DFT results

Calculations on K on Mo's site in 2H-MoTe2 (P63/mmc) (in the growth that favours it most, with chemical potentials relative to the elements of -2.11 eV for K and -0.86 eV for Mo) with r2SCAN+rVV10 with HSE06 band edges (remark: the defect may not keep this charge in a larger cell; not checked against measurements) yield a defect formation energy ΔHD,q (q = +2, EF = EV) of 5.41 eV.